With GGA-PBEsol, we obtain for Al2B2N3Sb in No. 38 (at 2 GPa) an a-axis lattice constant of 2.907 Å, a cell parameter along the b axis of 7.600 Å, a unit-cell parameter c of 10.00 Å, a density of 3.599 g cm⁻³, a mean nearest-neighbour (NN) spacing of 1.653 Å and a shortest B nearest-neighbour distance of 1.431 Å.